{"formula": "N occupying one O site near the interface between (001)-oriented bixbyite In2O3 and an amorphous Al2O3 overlayer", "case": "0.1 Å deep in bixbyite-phase In2O3, relative to interface 1", "xc": "HSE06", "remark": "one site in one model; a metastable level; includes a wider rearrangement of the stack; this method missed its lab check", "(+2/+1) charge-transition level measured from the valence-band top of bixbyite In2O3 [eV]": 1.84, "(+1/0) charge-transition level measured from the valence-band top of bixbyite In2O3 [eV]": 1.26}